1. PtNi$_2$Cu$_3$ in R-3m, (0001) surface plane, 18.8 Å slab: r²SCAN density of electronic states g(E) within roughly 0.2 eV on either side of the Fermi level 0.683 states/eV per atom, near-E$_F$ spin polarization -51.04 %, maximum local spin moment 0.776 Bohr magnetons
2. SrMg$_6$La$_5$ in Immm, (001) surface plane, 8.4 Å slab: r2SCAN+SOC (remark: doubtful) density of electronic states g(E) within roughly 0.2 eV on either side of the Fermi level 1.348 states/eV per atom
3. CaMgSc$_4$O$_8$ in R3m: r²SCAN calculated width of the largest electronic gap close to E$_F$ 4.384 eV, calculated E$_{LUMO}$ − E$_{HOMO}$ 4.384 eV
4. InAsS3 in Pnma, Bi substituting for As, 1 in 8: DD-RSH-CAM calculated width of the largest electronic gap close to E$_F$ 1.722 eV, calculated E$_{LUMO}$ − E$_{HOMO}$ 1.722 eV